Pb2SeSO6 (Pm) / PBEsol / mean electronic dielectric constant ε∞: 4.747
Na3Li5Se4 (P-43m) / PBE+D3 / mean electronic dielectric constant ε∞: 4.126 / static refractive index n(0) averaged over directions: 2.031 / double refraction (ne − no): 0.000
BaPbLaPO6 (F-43m) / PBEsol / mean electronic dielectric constant ε∞: 5.765 / static refractive index n(0) averaged over directions: 2.401 / double refraction (ne − no): 0.000
SrBiSbO6 (P312) / PBEsol / mean electronic dielectric constant ε∞: 4.007 / static refractive index n(0) averaged over directions: 2.002
Cd2AsP3 (C2) / PBEsol (remark: doubtful) / mean electronic dielectric constant ε∞: 12.68 / static refractive index n(0) averaged over directions: 3.561
CuAu-ordered Ga2AsP (P-4m2) / PBE (remark: doubtful) / mean electronic dielectric constant ε∞: 13.21 / static refractive index n(0) averaged over directions: 3.635
Cd2SnGeO6 (R3) / PBEsol (remark: doubtful) / mean electronic dielectric constant ε∞: 5.280 / static refractive index n(0) averaged over directions: 2.298
Al4AsP3 (P-43m) / RPBE / mean electronic dielectric constant ε∞: 8.323 / static refractive index n(0) averaged over directions: 2.885 / double refraction (ne − no): 0.000
In3Al2GaN6 (P31m) / LDA (remark: doubtful) / mean electronic dielectric constant ε∞: 6.517 / static refractive index n(0) averaged over directions: 2.553
MgZnSiO4 (Imma) / PBE / mean electronic dielectric constant ε∞: 3.512 / static refractive index n(0) averaged over directions: 1.874
Sn2SiGeO8 (Immm) / LDA / mean electronic dielectric constant ε∞: 4.212
CsKAgSbCl6 (F-43m) / PBE / mean electronic dielectric constant ε∞: 4.283 / static refractive index n(0) averaged over directions: 2.070 / double refraction (ne − no): 0.000
SnSi2O6 (C2) / PBEsol / mean electronic dielectric constant ε∞: 2.828 / static refractive index n(0) averaged over directions: 1.681
Al4AsSb3 (P-43m) / PBEsol (remark: doubtful) / mean electronic dielectric constant ε∞: 11.55 / static refractive index n(0) averaged over directions: 3.398
SrCa3Se4 (Pm-3m) / PBEsol / mean electronic dielectric constant ε∞: 5.742 / static refractive index n(0) averaged over directions: 2.396 / double refraction (ne − no): 0.000
K2NaN9 (C2/m) / PBEsol / mean electronic dielectric constant ε∞: 2.284 / static refractive index n(0) averaged over directions: 1.511